wurtzite AlN (P63mc), Ge on Al's site next to Ge on Al's site, charge 0 | r²SCAN (remark: such values missed their lab check) | initial-state ΔBE(N 1s) vs. defect-free crystal (single atom at r = 1.7 Å from defect center): -0.49 eV | initial-state ΔBE(N 1s) vs. defect-free crystal (single atom at r = 2.3 Å from defect center): 0.15 eV | N 1s core-electron binding energy shift ΔCEBE referenced to defect-free bulk (initial-state model, mean of 2 atoms at a distance of 2.4 Å from the defect centre): 1.04 eV | N 1s core-electron binding energy shift ΔCEBE referenced to defect-free bulk (initial-state model, mean of 2 atoms at a distance of 3.2 Å from the defect centre): 0.10 eV | initial-state ΔBE(N 1s) vs. defect-free crystal (single atom at r = 3.3 Å from defect center): 0.29 eV | N 1s core-electron binding energy shift ΔCEBE referenced to defect-free bulk (initial-state model, mean of 2 atoms at a distance of 4.0 Å from the defect centre): -0.52 eV
gallium mononitride (GaN), pair made of an interstitial Be atom and substitutional Be on the Ga site, charge state +1 | r²SCAN (remark: such values missed their lab check) | N 1s core-electron binding energy shift ΔCEBE referenced to defect-free bulk (initial-state model, mean of 2 atoms at a distance of 1.5 Å from the defect centre): 0.74 eV | initial-state ΔBE(N 1s) vs. defect-free crystal (single atom at r = 2.0 Å from defect center): 0.09 eV | initial-state ΔBE(N 1s) vs. defect-free crystal (single atom at r = 2.4 Å from defect center): -0.07 eV | initial-state ΔBE(N 1s) vs. defect-free crystal (single atom at r = 2.7 Å from defect center): 0.89 eV | initial-state ΔBE(N 1s) vs. defect-free crystal (single atom at r = 3.9 Å from defect center): 0.32 eV
β-trisilicon tetranitride (P63/m), substitutional Au on the Si site, charge state -3 | r²SCAN (remark: such values missed their lab check) | initial-state ΔBE(N 1s) vs. defect-free crystal (single atom at r = 2.0 Å from defect center): -2.53 eV | initial-state ΔBE(N 1s) vs. defect-free crystal (single atom at r = 2.1 Å from defect center): -2.32 eV | initial-state ΔBE(N 1s) vs. defect-free crystal (single atom at r = 2.3 Å from defect center): -3.13 eV | initial-state ΔBE(N 1s) vs. defect-free crystal (single atom at r = 2.5 Å from defect center): -3.43 eV | N 1s binding energy shift from the defect-free crystal in the initial-state approximation, for one atom 3.0 Å from the defect centre (lower value of 2 site types at this distance): -1.50 eV | N 1s BE(defective) − BE(pristine), initial state only, single atom, higher-valued of 2 kinds of site at 3.0 Å from the defect centre: -1.34 eV